Computed values

## SrNi₂Ge [R3̄m]
r2SCAN results
formation energy: -0.4 eV per atom

## Ba2AuSi [Cmcm]
r2SCAN results
formation energy: -0.6 eV per atom

## Cs₅PtAs₂ [P6₃/mmc]
r²SCAN+rVV10 results
formation energy: -0.5 eV per atom

## CmZnSbO [P4/nmm]
r2SCAN results
formation energy: -1.8 eV per atom